Calculated properties

CsGeI3 (R3m, rhombohedral), (11-20) in-plane biaxial strain of +0.5% / optB86b-vdW / mean electron mass: 0.23 electron masses
PHF2 (P212121, orthorhombic), (001) in-plane biaxial strain of -2% / rev-vdW-DF2 (remark: doubtful) / mean electron mass: 0.95 electron masses
Cd2Zn3S4Se (R3m, rhombohedral), (0001) in-plane biaxial strain of -3.6% / GGA-PBEsol / mean electron mass: 0.11 electron masses
polar orthorhombic ZrO2, (001) in-plane biaxial strain of -1% / r²SCAN (remark: doubtful) / mean electron mass: 1.26 electron masses